Calculated properties

| formula | functional | bulk modulus B (isotropic strain) [GPa] | ε_static | ρ [g/cm3] |
|---|---|---|---|---|
| CHA-SiO2 (6 CF2 bridges) | PBE-D3 | 29.9 | 3.22 | 1.82 |